DFT results

Fe8Co4PbGe3 in P-43m; SevenNet-l3i5 (machine-learned potential); enthalpy of formation: -0.05 eV atom⁻¹
LaAg₅Se₄ in C2/m, +1.6% biaxial strain in the (100) plane; r²SCAN; strain energy per atom: 2.035 meV per atom; average in-plane stress (tensile positive): 0.855 GPa
KLiZn₃O₄ in Cm, +0.5% biaxial strain in the (001) plane; HSE; calculated E_g: 3.33 eV
Cs₂MgZnAg₂S₄ in C222; mBJ; median of the optical transition energies: 7.145 eV
C2H6Cl2SO in P21; rVV10 (remark: doubtful); harmonic mean of the directional hole effective masses: 2.268 mₑ
CsRbSn2O3 in R-3m, +3.6% shear strain between [1-100] and [0001]; r²SCAN-L; m_e*: 0.34 mₑ
alpha-Mg, +3% biaxial strain in the (0001) plane, other dimensions held; LDA; wavenumber of the lowest-lying optical phonon at the Brillouin zone centre (negative if imaginary): 126.3 1/cm
NbRu₅Ge₄ in P4/mmm; PET-OMat-S (machine-learned potential); volume: 14.4 A^3/atom